First-principles data

DFT (r2SCAN) run on MoAu2O6 (P42/mnm) finished: mean atomic volume = 12.8 Å3/atom
r2SCAN+rVV10 run on CuY3As2O2 (Cmmm) finished: mean atomic volume = 17.9 Å3/atom
DFT (r2SCAN) run on Fe6SrSb (P4/nmm) finished: mean atomic volume = 18.4 Å3/atom
r2SCAN+U run on WCu3O5 (Pmmm) finished: mean atomic volume = 12.4 Å3/atom